DFT results

CaMgGe2Si2 (R3m), (11-20) surface, 7.7 Å film | r2SCAN meta-GGA | E_vac − E_F: 4.02 eV
Ge₃Si₃N₈ (Cc), Al replacing Ge (site 3 of 3), sublattice concentration 1/6 | DFT (PBE) | unit cell dimension a: 8.066 Å | lattice parameter b: 14.07 Å | lattice constant c: 5.794 Å | mean distance between the dopant and its 4 nearest neighbours: 1.860 Å | atomic volume change ΔΩ/Ω_0: 0.250 %